Calculated properties

1. ordered Pd$_{5}$Mg$_{0.5}$Zn$_{0.5}$ (C2/m): DFT (PBEsol) (remark: without LO-TO splitting) top zone-centre optical mode 273 cm⁻¹